Simulation summary

According to transition-state theory on ωB97M-V//r2SCAN+rVV10, the reaction C2H5O* + H* → EtOH at a full inhibitor layer of ethanol (bound by EtOH + OH* → C2H5O* + H2O; 5.4 per nm²) on amorphous Al2O3 with 7.2 OH/nm² (1.11 nm² cell) (remark: r2SCAN+rVV10 missed its lab check on layers' densities and losses; one patch of a glass that a learned potential made; the slab has a lower form) has a forward Arrhenius activation energy at 250 °C of 0.30 eV, a log10 k_fwd (k_fwd in s⁻¹) at 250 °C of 10.0, a decadic logarithm of the reverse reaction rate constant, k in s⁻¹, at 250 °C of 10.1, an Arrhenius activation energy for desorption of the gaseous product at 250 °C of 0.77 eV and a log10 of the first-order rate constant for desorption of the gaseous product in s⁻¹ at 250 °C of 9.5.